Calculations on an H atom (neighbours In at 1.94 Å (which has 4 O), In at 1.97 Å (4 O); nearest O at 2.66 and 2.71 Å) at an O vacancy holding one H (charge +1; as H on metal; the missing O was bonded to 4 In; nearest metals In at 2.2 Å, In at 2.3 Å, In at 2.5 Å, In at 2.5 Å and Ga at 3.5 Å) in amorphous InGaZnO4 of low density (5.53 g/cm³) with LAK on r2SCAN geometries (remark: such values missed their lab check, which had only other elements; a learned potential made the glass) yield a ²H C_Q of -0.032 MHz and an asymmetry η_Q of the quadrupole coupling tensor of 0.73.